Computed values

Crystal; Symmetry; Case; Theory; Remark; Result
clean Pd(111) surface; -; "surface Pd atom (bonded to 9 Pd, and to N of the adsorbate; 0.2 Å above the adsorbate-free surface's top heavy atom) beside reacted NF3 (split into F2N (on Pd) and F (on Pd)), adsorption density 0.95 nm⁻²"; r2SCAN on r2SCAN+rVV10 geometries; other products may be lower; "Bader charge of Pd (ground state) 0.21 e; Bader charge of Pd (with the core hole, counting its charge) 0.32 e"
ruthenium; P63/mmc; brittle cleavage along a (0001) sheet of Pd solutes occupying Ru lattice sites, palladium sheet concentration 3.95/nm², equivalent to 1 in every 4 primitive planar cells, neutral supercell, to be split at an interlayer distance of 2.13 Å, Pd in the still intact crystal; DFT (r2SCAN); -; "Bader charge of Pd -0.28 e; shortest Pd-Ru distance 2.679 Å; expansion normal to the sheet -0.02 Å"
ScAl; Pm-3m; vacancy-mediated migration of palladium, Al-site substitutional–vacancy pair, vacancy also on the Al site; DFT (r2SCAN); -; "Bader charge of Pd (in the lowest state) -2.08 e; magnetic moment of Pd (in the lowest state) 0 μB; relaxation volume (in the lowest state) -5.4 Å³; shortest Pd-Sc distance (in the lowest state) 2.80 Å; shortest Pd-Al distance (in the lowest state) 3.14 Å"
interstitial Pd in amorphous Ru46W28N26; -; initially placed in the largest voids and relaxed, averaged over sites; DFT (r2SCAN); a learned potential made the glass; "Bader charge of Pd (at the easiest hop's saddle) -0.20 e; Bader volume of Pd (at the easiest hop's saddle) 16.9 Å³; magnetic moment of Pd (at the easiest hop's saddle) 0 μB; distance from Pd to its nearest atom (at the easiest hop's saddle) 2.35 Å"
an extra Pd atom in amorphous Ti38B25N37; -; relaxed from the largest voids, mean over sites; DFT (r2SCAN); a learned potential made the glass; "Bader charge of Pd (at rest) -0.23 e; Bader volume of Pd (at rest) 16.4 Å³; magnetic moment of Pd (at rest) 0 μB; distance from Pd to its nearest atom (at rest) 2.09 Å"
diniobium nitride; P-31m; diffusion of interstitial palladium; DFT (r2SCAN); -; "Bader charge of Pd (in the lowest state) -0.95 e; magnetic moment of Pd (in the lowest state) 0 μB; relaxation volume (in the lowest state) 15.7 Å³; shortest Pd-Nb distance (in the lowest state) 2.44 Å; shortest Pd-N distance (in the lowest state) 2.62 Å"
Ta5N6; P63/mcm; Pd on Ta's site, the lowest of the inequivalent sites; DFT (r2SCAN); -; "Bader charge of Pd 0.36 e; magnetic moment of Pd 0 μB; relaxation volume 4.5 Å³; shortest Pd-N distance 2.26 Å; shortest Pd-Ta distance 2.74 Å"
molybdenum monocarbide; P-6m2; one added atom of palladium, on a C site, having kicked out the C atom; DFT (r2SCAN); -; "Bader charge of Pd -0.42 e; magnetic moment of Pd 0 μB; relaxation volume 18.9 Å³; shortest Pd-C distance 2.01 Å; shortest Pd-Mo distance 2.34 Å"